Computed values

[B3LYP-D4/C-PCM] second transition state in the aqueous cleavage of the Hf-N bond of Hf(OH)3-NHHf(OH)3 (a cluster model of the oxidised surface of a nitride of Hf) by HF with H3O⁺, 3 further explicit waters, etchant at 1 mol/L, its parts already together, a path on which the metal first binds the new group; at this point: Hf-N breaks and H transfer: Hf-N distance (bond to the leaving group) = 3.013 Å, magnitude of the imaginary frequency = 144 cm-1
[B3LYP-D4/C-PCM] intermediate in the aqueous cleavage of the Hf-N bond of HfF3-NH2 (a cluster model of the oxidised surface of a nitride of Hf) by HF with H3O⁺, 3 further explicit waters, etchant at 1 mol/L, its parts already together, a path on which the metal first binds the new group; at this point: with the bond whole and a new group other than water on the metal: Hf-N distance (bond to the leaving group) = 2.347 Å, Hf-O distance (new bond) = 2.228 Å, angle between the new bond and the bond to the leaving group = 87 degrees
[ωB97X-D3(BJ)] product complex of the gas-phase ligand exchange Hf(N(CH3)2)3Cp + Al(CH3)3 → Hf(N(CH3)2)2(CH3)Cp + Al(N(CH3)2)(CH3)2, spin singlet: Hf-N distance (bond that the reaction breaks) = 2.44 Å, Hf-N Mayer bond order (bond that the reaction breaks) = 0.42, Al-C distance (bond that the reaction breaks) = 4.61 Å, Al-C Mayer bond order (bond that the reaction breaks) = 0.00, Hf-C distance (bond that the reaction forms) = 2.29 Å, Hf-C Mayer bond order (bond that the reaction forms) = 1.12
[ωB97X-D3(BJ)] the product complex of the gas-phase ligand exchange Hf(N(CH3)2)3Cp + AlH3 → HfH(N(CH3)2)2Cp + AlH2(N(CH3)2), singlet: Hf-N distance (bond that the reaction breaks) = 2.36 Å, Hf-N Mayer bond order (bond that the reaction breaks) = 0.45, Al-H distance (bond that the reaction breaks) = 4.23 Å, Al-H Mayer bond order (bond that the reaction breaks) = 0.00, Hf-H distance (bond that the reaction forms) = 1.87 Å, Hf-H Mayer bond order (bond that the reaction forms) = 0.97